Simulation summary

With HISS + transition-state theory with r2SCAN prefactors, we obtain for V_O in a-InGaZnO4 (cooling rate 270 K/ps) (168-atom sample no. 4) (remark: a learned potential made the glass; not checked against measurements; corrected for the glass's own relaxation) a log10 of the defect's diffusivity in cm²/s (at 100 °C, Fermi level at the conduction band minimum, with trapping at charge 0) of -26.3, a log10 of the defect's diffusivity in cm²/s (at 200 °C, Fermi level at the conduction band minimum, with trapping at charge 0) of -20.9, a log10 of the defect's diffusivity in cm²/s (at 300 °C, Fermi level at the conduction band minimum, with trapping at charge 0) of -17.4 and a log10 of the defect's diffusivity in cm²/s (at 400 °C, Fermi level at the conduction band minimum, with trapping at charge 0) of -15.0.